DFT results

r²SCAN predicts that Hf6Ir5Rh in P-1 has a unit-cell edge length a of 4.366 angstrom, a lattice parameter b of 6.482 angstrom and a c-axis lattice parameter of 8.027 angstrom. r2SCAN+D3(BJ) gives Sn_V in 1T-vanadium disulfide in P-3m1 (substituted fraction x = 1/9) (remark: doubtful: it includes the strain energy of another functional's geometry) a substitution energy E_sub of 2.69 eV. LDA predicts that a 2D slab of MgSnO2 in Pmm2 (2L) has a cleaving energy of 0.32 J/m2. PET-OMat-S (machine-learned potential) gives neutral Bi_Pd in PtPd3Bi8 in R-3 (24 atoms per supercell, pure elements as reference) a defect formation enthalpy ΔHf of 1.35 eV. r²SCAN gives a neutral Rh vacancy (site 1 of 3) in MgY4Rh5 in P4/mmm (40-atom cell) a near-Fermi-level density of states (DOS, window half-width ≈ 0.4 eV) of 0.443 states/eV per atom. HSE06 predicts that Ta5Mo4 (110) in I4/mmm (film thickness 13.6 Å) has a work function Φ of 4.84 eV. r²SCAN predicts that BaY2S3 (10-10) in P-3m1 (film thickness 10.3 Å) has an average nearest-neighbor distance of 2.724 angstrom, a film thickness (nucleus to nucleus) of 9.183 angstrom and a smallest interatomic separation of 2.563 angstrom. LDA gives MnCoZn2 (100) in I4/mmm (film thickness 7.3 Å) a near-Fermi-level density of states (DOS, window half-width ≈ 0.2 eV) of 0.530 states/eV per atom, a spin polarisation of the electronic states near the Fermi level of -31.15 % and a largest atomic spin magnetic moment of 3.746 μ_B. PBEsol gives a neutral La-on-Sr antisite in Sr2Ca3LaTe6 in C2/m (36-atom cell, from the pure elements) a defect formation enthalpy ΔHf of 0.48 eV. r2SCAN+D3(BJ) gives O substituting for F in K5H4F in Immm (1 in 5) a net spin magnetization integrated over the cell of 1 μ_B and a largest atomic spin magnetic moment of 0.923 μ_B. r²SCAN predicts that Cu_Ni (next to 3 Ga, 1 La, 3 Ni and 3 Y) in LaYNi4Ga2 in P-6m2 (substituted fraction x = 1/16) has a substitution energy E_sub of 0.24 eV. r²SCAN predicts that Li_Si in trimanganese silicide (Mn3Si) in Fm-3m (substituted fraction x = 1/8) (remark: doubtful: the cells may be in different spin or electronic states, so their differences needn't come from the stated change) has a substitution energy E_sub of 2.44 eV.